| Formula | Case | Method | Remark | Energy of the activated complex relative to the reactant in the gas phase [eV] |
|---|---|---|---|---|
| reaction Co(acac)3* → Co(acac)2* + acac* on Co/Si-terminated CoSi2(110) | acac: acetylacetonate | RPBE//rev-vdW-DF2 | DFT didn't follow the whole path | 2.00 |
| the reaction MoF6* → MoF5* + F* on Mo(321) precovered with 10.8 F per nm² | 1.11 nm² cell | r2SCAN+rVV10//rev-vdW-DF2 | the same calculation in rev-vdW-DF2 missed its lab check on clean surfaces' barriers; any barrier to entering the layer is left out | -1.31 |
| reaction Al(CH3)2(Cp)* → Al(CH3)(Cp)* + CH3* on Al-terminated Ni2Al3(10-11) | - | RPBE//rev-vdW-DF2 | - | -0.21 |
| SiCl$_{4}$(ads) → SiCl$_{3}$(ads) + Cl(ads) over O-precovered (12.3 per nm²) Ru/Si-terminated RuSi(110) of the CsCl type | 0.97 nm² surface supercell | RPBE//rev-vdW-DF2 | the layer has a lower arrangement that the search missed; the surface itself rearranges; counts from the reactant's rearranged layer; the search may have missed a lower arrangement of the layer; may include a further rebuilding of the surface; only an estimate, as no saddle converged; DFT didn't follow the whole path | 2.66 |
| loss of one H atom from adsorbed HCOOH to the Ir(211) surface, leaving HCOO* and H*, at a CH$_{2}$CHCH$_{2}$ precoverage of 1.8 per nm² | 1.09 nm² surface supercell | rev-vdW-DF2 | this method missed its lab check on clean surfaces' barriers; the barrier may be too low, as DFT didn't follow the whole path; any barrier to entering the layer is left out | -0.82 |
| the reaction Rh(EtCp)(chd)* → Rh(cyclo[C(CHCH3)CHCHCHCH])(chd)* + H* on Rh(111) precovered with 5.7 NH per nm² | 1.57 nm² cell, chd: 1,3-cyclohexadiene | r2SCAN+rVV10//rev-vdW-DF2 | the same calculation in rev-vdW-DF2 missed its lab check on clean surfaces' barriers; the barrier may be too high, as the path starts above the reactants' lowest state; any barrier to entering the layer is left out; the slab's lower magnetic state isn't used | -0.21 |
| the reaction Ni(EtCp)2* → Ni(EtCp)* + (EtCp)* on Ni/Si-terminated NiSi(111) precovered with 5.2 Cl per nm² | 1.54 nm² cell | r2SCAN+rVV10//rev-vdW-DF2 | the same calculation in rev-vdW-DF2 missed its lab check on clean surfaces' barriers; the layer rearranges into a higher form than its reference, and a lower one may exist; the search may have missed a lower arrangement of the layer; a lower path may have been missed; any barrier to entering the layer is left out; DFT didn't follow the whole path; the saddle is mainly another motion than the bond's breaking | -0.28 |
| CH$_{3}$CH$_{2}$OH* → CH$_{3}$CH$_{2}$O* + H* on Ru(0001) with 3.1 Me-amd per nm² | 1.59 nm² cell, Me-amd: N,N'-dimethylacetamidinate | optB88-vdW//rev-vdW-DF2 | the same calculation in rev-vdW-DF2 missed its lab check on clean surfaces' barriers; any barrier to entering the layer is left out | 0.24 |